First-principles data

Within r2SCAN, a tetragonal Ga2 Zr3(111) slab (space group P4/mbm) is found to have a γ_surf of 1.88 J/m2.
The (111) surface of L12 NbZn3 (space group Pm-3m) was studied in r2SCAN+rVV10, where its γ_surf equals 2.34 J/m2.
Within r2SCAN+rVV10, a hexagonal ordered Sc1.5Al0.5N(10-10) slab (space group P63/mmc) is found to have a γ_surf of 1.58 J/m2.
a monoclinic Ge1 Sc6 Te5(131) slab (space group C2/m) was studied in r2SCAN, where its γ_surf equals 0.48 J/m2.
Within r2SCAN+U, an orthorhombic O5 Sr1 V2(031) slab (space group Pmmn) is found to have a γ_surf of 0.97 J/m2.
Within r2SCAN+rVV10, a hexagonal Ge2 Ir3 La1(10-11) slab (space group P6/mmm) is found to have a γ_surf of 1.74 J/m2.
The (001) surface of Sc5GeTe4 (space group I4/m) was studied in PBEsol, where its γ_surf equals 0.47 J/m2.
The (017) surface of Sr2Rh3As3 (space group Immm) was studied in r2SCAN (remark: perhaps lowered by a distortion), where its γ_surf equals 0.86 J/m2.